At the MS0 level, rhombohedral Sn8S3SeTe4 (R-3m, no. 166) shows a calculated electronic band gap of 0.0 eV.

At the DSH level, rhombohedral Mg2InGa3O8 (R-3m, no. 166) shows a calculated electronic band gap of 6.0 eV.

According to DFT (PBEsol), CdZn2SeTe2 (P3m1) has a calculated electronic band gap of 0.1 eV.

According to evGW0@r2SCAN, triclinic CsYIn2I4Br2 (P1, no. 1) (under uniaxial strain of +1% in the [001] direction) has a calculated electronic band gap of 4.0 eV.

According to RS-DDH, tetragonal Cd2GeS4 (I-4, no. 82) (lattice fixed to that of Cd2GeSe4) has a calculated electronic band gap of 2.7 eV.

At the HSE12s level, Sr2AuCoSi2 (P-4m2) (remark: not the ground state) shows a calculated electronic band gap of 0.0 eV.

At the DD-RSH-CAM level, Sc3LuO6 (P3m1) shows a calculated electronic band gap of 6.7 eV.

According to HSE06 hybrid DFT, tetragonal TiNbSn2As2 (P4mm, no. 99) has a calculated electronic band gap of 0.0 eV.